Simulation summary

Compound & Symmetry & Case & Method & Result \\
\hline
Mn4Se3Te & Pmm2 & -3.6% uniaxial strain along [100], other dimensions held & DFT-PBE & average nearest-neighbor distance ⟨dNN⟩ 2.645 angstrom; smallest first-neighbour distance of manganese 2.607 angstrom; maximum first-shell Mn–neighbour separation r_max 3.244 angstrom \\
SrPbHf2O6 & Amm2 & -2.4% uniaxial strain along [010], other dimensions held & DFT-PBEsol & average nearest-neighbor distance ⟨dNN⟩ 2.135 angstrom; smallest first-neighbour distance of oxygen 2.016 angstrom; maximum first-shell O–neighbour separation r_max 2.147 angstrom \\